Calculated properties

1. bare ZnO(10-10) in the wurtzite structure, ordered monolayer of the thiol C12H23F3S (R-SH → RS* + H*, R = 12,12,12-trifluorododecyl, H* on a surface anion), coverage 2.39 molecules nm⁻², 2 per surface cell: optB88-vdW on rev-vdW-DF2 geometries (remark: not checked against measurements) per-molecule reaction energy ΔEr (from the uncoated surface and gaseous reactant, ΔEr < 0 favorable) -3.23 eV
2. bare Ta(110), ordered monolayer of the alkyne C8H6 (R-C≡CH → RCC* + ½ H2, R = phenyl), 3.72 molecules per nm², 2 per cell: optB88-vdW on rev-vdW-DF2 geometries (remark: not checked against measurements) per-molecule reaction energy ΔEr (from the uncoated surface and gaseous reactant, ΔEr < 0 favorable) -4.21 eV